According to HSE06 hybrid DFT, interstitial H near Si3N4 on polar GaN faces (4.9 Å into the GaN from interface 2, the N face, (000-1), of GaN against Si3N4, bonded to 1 N at charge +1, bonded to 3 Ga at charge -1) (remark: one site in one model; this method missed its lab check) has an isotropic 1H hyperfine splitting constant of the atom bearing the most spin density, in the 0 charge state of 1189.6 MHz.
According to HSE06 hybrid DFT, a Mn dopant on an As site in alpha-arsenic triselenide (on the 4e site with 3 Se neighbours at a mean 2.42 Å) (remark: this charge state isn't settled) has a Mn–Se nearest-neighbour bond length for charge +1 of 2.44 Å, a magnitude of the Mn displacement from its lattice site for defect charge +1 of 0.45 Å, a Mn–Se nearest-neighbour bond length for charge 0 of 2.49 Å, a magnitude of the Mn displacement from its lattice site for defect charge 0 of 0.38 Å, a Mn–Se nearest-neighbour bond length for charge -1 of 2.52 Å and a magnitude of the Mn displacement from its lattice site for defect charge -1 of 0.34 Å.
At the r2SCAN+rVV10 level, the reaction Si-H + HCl → Si-Cl + H2 of one molecule with one Si-H bond in a-Si:H with 10 at.% H (H12Si108 model) (at one 1.49 Å bond picked for a low transition state, with the attacked Si bonded to H at 1.49, Si at 2.40, Si at 2.44 and Si at 2.47 Å, and the leaving H to 1 Si) (remark: barely checked against measurements; a learned potential made the glass; other bonds change too; some cells of the glass have a lower form; probably about 0.2 eV too low, to judge by coupled cluster on molecules; the highest of 2 saddles; a higher saddle may lie on the way) shows an E(TS) − E(free molecule) − E(empty glass) of 0.59 eV.
According to HSE06 hybrid DFT, a substitutional Bi impurity complexed with a substitutional Bi impurity in silicon (net spin 0 μB at charge +2 and 1 μB at charge +1) (remark: one charge is never the lowest (negative U); the pair isn't bound at some charges; depends on the cell's size) has a ΔQ in the one-dimensional configuration coordinate diagram (+2/+1) of 0.43 amu^½ Å and a largest shift in atomic position between the relaxed +2 and +1 charge states of 0.02 Å.
According to PBEsol ΔSCF on r2SCAN+rVV10 geometries, an N atom (in a molecule with no bond to the surface; bonded to 2 C and Si; accepting an H bond from O) of intact adsorbed SiMe3(NMe2) on hydroxylated α-Al2O3(0001), with 15.3 bridging OH per nm² (coverage 0.73 per nm²) (remark: not checked against measurements) has a ΔBE(N 1s) vs. N bonded to 2 C and 1 Si in Me3SiNMe2(g) of -0.53 eV.
According to r2SCAN + T-matrix and Boltzmann transport, B at an interstitial site in gallium arsenide (charge -1, no free-carrier scattering, 1e20 defects/cm³) (remark: this method missed its lab check on dopants that give free carriers; the defect's scattering is probably a little low) has a phononic thermal conductivity kph at 200 K of 20.2 W/m·K, a phononic thermal conductivity kph at 400 K of 12.8 W/m·K and a phononic thermal conductivity kph at 600 K of 9.64 W/m·K.
According to RPBE//r2SCAN+rVV10, the reaction O-H* + AlMe3 → O-AlMe2* + CH4 (first ligand exchange) on α-quartz SiO2(10-10) with 7.6 vicinal silanols per nm² (1.31 nm² cell) (remark: r2SCAN+rVV10 missed its lab check on barriers) has an activation energy from the adsorbed state of 0.43 eV, a transition-state energy relative to the separated reactants of 0.35 eV and a reverse barrier from the adsorbed products of 2.17 eV.
At the RPBE on r2SCAN geometries level, a neutral vacant Zr site in zirconium carbide (Fm-3m, no. 225) (remark: not checked against measurements; a lower resting form isn't counted; the vacancy reconstructs) shows a formation energy relative to bulk Zr of 7.50 eV.
At the LC-ωPBE-D3(BJ)/SMD//B3LYP-D4 level, Si-H bond oxidation by H2O2 together with HCl in water, with the Si(SiH3)(OH)2-H cluster representing silicon (3 further explicit waters, etchant at 1 mol/L, its parts already together, multistep oxidation) (remark: this method missed its lab check; the change with temperature is unreliable) shows a log10 of the Eyring rate constant per bond (s⁻¹) at 80 °C and 1 M preassociated etchant of -6.6.
At the detailed balance with unit sticking on RPBE//rev-vdW-DF2 level, adsorbed AlH(CH3)I on the Al/Cu-terminated (001) facet of the η2 phase of CuAl (lattice parameters a > c > b) (remark: the same calculation in rev-vdW-DF2 missed its lab check on binding energies) shows a log10 of the rate constant for desorption in s⁻¹ at 200 °C of 3.2, a log10 of the rate constant for desorption in s⁻¹ at 300 °C of 5.7 and a log10 of the rate constant for desorption in s⁻¹ at 400 °C of 7.4.
According to LAK on r2SCAN geometries, an In atom (bonded to 5 O at 2.08 to 2.19 Å) in a-InZnO (In:Zn = 2:1) (defect-free, quenched sample 8) (remark: such values missed their lab check, which had only other elements; a learned potential made the glass) has a ¹¹⁵In C_Q of -159 MHz.
According to r2SCAN+rVV10, HBr adsorbed on bare IrO2(110) (coverage 0.83 per nm², reacted: split into Br (on Ir) and H (on O), 1 Br-H bond opened) (remark: this method missed its lab check; the thin slab distorts) has a reactive adsorption energy relative to the gas-phase molecule (negative = exothermic) of -3.19 eV.
According to r2SCAN-D4//ωB97X-D3(BJ), the reactant complex of the gas-phase protolysis Al(CH3)(NH2)Cl + NH3 → Al(NH2)2Cl + CH4 (singlet) (remark: not checked against measurements) has an enthalpy relative to the separated reactants at 298 K of -105.9 kJ mol⁻¹.
At the HSE06-D3(BJ)//r2SCAN+rVV10 level, the reaction Mg* + Cl* + Hdmae(g) → Mg(dmae)* + HCl(g) (dmae = 2-dimethylaminoethoxide) at a top Mg atom (originally bonded to 5 Cl) on MgCl2(10-14) facet (1.56 nm² cell) (remark: not checked against measurements) shows a reaction energy for uptake of the ligand of -0.61 eV.
At the rev-vdW-DF2 level, the band of the symmetric La-F stretch of F bonded to two La (mixed with the antisymmetric La-F stretch of F bonded to four La; antisymmetric La-F stretch of F bonded to three La; one mode per cell) on fluorinated hexagonal La2O3(0001), with 15.0 F per nm² (1.2 nm² cell) (remark: not checked against measurements; one of several forms of this termination; less sure, as it couples to atoms that were held) shows an IIR per cell (E ⊥ surface) of 5.1 km/mol.
According to ωB97X-D3(BJ), gas-phase Al(N(CH3)2)3 + Br -> Al(CH3NCH2)(N(CH3)2)2 + HBr has a Hirshfeld charge q(Al) in the first product of 0.59 e, a d(Br–H) of the new bond in the second product of 1.42 Å, a Mayer bond order of the new Br-H bond in the second product of 0.99 and a Br Hirshfeld charge (product 2) of -0.10 e.